With PBEsol, harmonic, we obtain for HoAuPb (F-43m) a maximum lattice vibrational frequency at the PBEsol level of 139 1/cm, a PBEsol frequency of the most unstable phonon mode (negative, or 0 if no mode is unstable) of 0 1/cm, a lowest Γ-point optical phonon frequency (PBEsol, negative if imaginary) of 111 1/cm, a PBEsol gold phonon band center of 94 1/cm, a single-axis r.m.s. vibration amplitude of gold at 298 K calculated with the PBEsol functional of 0.088 angstrom and a single-axis r.m.s. vibration amplitude of gold at 0 K calculated with the PBEsol functional of 0.033 angstrom.

With r²SCAN, we obtain for TcSeS (F-43m) a total magnetic moment per atom of 0.00 Bohr magnetons per atom.

With r²SCAN, for the best-conducting or the mean polarisation, we obtain for Li3Al2 (R-3m) a first plasmon energy E_p (best-conducting or mean polarisation) of 1.21 eV.

Calculations on anatase-type tin(IV) oxide with r²SCAN+rVV10 yield a minimum optical vibrational frequency of 154 1/cm, a highest Γ-point phonon frequency including LO–TO splitting of 760 1/cm and a summed width of the hyperbolic frequency windows of 327 1/cm.